DFT results

| Formula | Space group | Case | Method | Result |
|---|---|---|---|---|
| hexagonal Nb3TaC2N2 | P-6m2 | neutral vacancy on the Nb sublattice (V_Nb) (next to 6 N), 32-site supercell | GGA-PBEsol | density of states within about 0.4 eV of the Fermi energy 0.387 states/eV per atom |
| tetragonal SnZnTi2 | I4/mmm | - | r2SCAN+D3(BJ)-ATM+SOC | density of states within about 0.4 eV of the Fermi energy 0.707 states/eV per atom |
| rhombohedral Au2NiMg4 | R-3m | neutral Au antisite on the Ni site (Au_Ni), 28-site supercell | GGA-PBEsol | density of states within about 0.4 eV of the Fermi energy 0.339 states/eV per atom |
| trigonal Ni2Cu2Ca3As4 | P-3m1 | neutral Cu antisite on the As site (Cu_As) (4-fold site), 33-site supercell | DFT-LDA | density of states within about 0.4 eV of the Fermi energy 0.404 states/eV per atom |
| monoclinic Ir4Fe | C2/m | Zn dopant on a Fe site (Zn_Fe), substituted fraction x = 1/6 | optPBE-vdW | density of states within about 0.4 eV of the Fermi energy 0.958 states/eV per atom; electron spin polarization in an energy window around E_F 0.64 %; total magnetic moment per cell 2.773 μB; maximum site-projected spin moment 2.524 μB |
| HfFePd6 | P63/mmc | - | GGA-PBEsol | density of states within about 0.4 eV of the Fermi energy 0.610 states/eV per atom; electron spin polarization in an energy window around E_F -28.06 %; maximum site-projected spin moment 3.393 μB |
| tetragonal AgSc3Mg4 | P4/mmm | Hf dopant on a Sc site (Hf_Sc) (14-fold site), substituted fraction x = 1/12 | HSE06 hybrid DFT | density of states within about 0.4 eV of the Fermi energy 0.573 states/eV per atom |
| orthorhombic ReMo3S6Se2 | Pmm2 | - | rev-vdW-DF2 | density of states within about 0.4 eV of the Fermi energy 0.276 states/eV per atom |
| Ti8V4Pd3Au | Cm | - | HSE06 hybrid DFT | density of states within about 0.4 eV of the Fermi energy 0.599 states/eV per atom |
| trigonal Al2WTi3C2 | P3m1 | Zr dopant on a Ti site (Zr_Ti) (site 2 of 3), substituted fraction x = 1/12 | HSE03+SOC | density of states within about 0.4 eV of the Fermi energy 0.307 states/eV per atom |
| monoclinic Ga3Mn3Pt2PdBa3 | Cm | - | r2SCAN meta-GGA | density of states within about 0.4 eV of the Fermi energy 0.453 states/eV per atom; electron spin polarization in an energy window around E_F 14.93 %; maximum site-projected spin moment 4.050 μB; E_mix (ref. BaPdMnGa and BaPtMnGa, both R3m) -0.152 meV atom⁻¹ |
| orthorhombic CoTiGe | Pnma | Al dopant on a Ge site (Al_Ge), substituted fraction x = 1/8 | HSE06 hybrid DFT | density of states within about 0.4 eV of the Fermi energy 0.434 states/eV per atom |